DFT results

## FePt4Au (space group P4/mmm, No. 123)
DFT (r2SCAN) results
plasma frequency ω_p: 6.79 eV
r.m.s. Fermi speed: 6.78 ×10⁵ m/s
ρ_0λ product: 7.83 ×10⁻¹⁶ Ω m²
min. plasma freq.: 4.61 eV
Drude plasma energy (maximum over directions): 7.65 eV
electrical resistivity times electron mean free path (ρ·λ) for transport along the best axis: 6.03 ×10⁻¹⁶ Ω m²